Simulation summary

orthorhombic C1 K1 O2 (space group No. 55), +1.5% shear, axes [010] and [001] by DFT (PBE) (remark: doubtful) → harmonic mean of the directional hole effective masses 2.989 m_0